compound, space group, case, functional, volume [Å³/atom]
Ni3Zn3GaSb, Amm2, at 8 GPa, DFT-PBEsol, 12.7
hexagonal K6ZnTe4, P63mc, under biaxial strain of +1% in the (0001) plane, DFT-PBE, 40.6